DFT results

Crystal; Case; Functional; Remark; Segregation energy from a substitutional site in bulk TiN (negative if bound) [eV]
Al substituting for Ti at the Σ5 (310)[001] symmetric tilt grain boundary in rock-salt TiN; Ti substitutional site, 2.1 Å off the boundary plane, 1 solute/0.57 nm²; DFT (r2SCAN); not checked against measurements; 0.18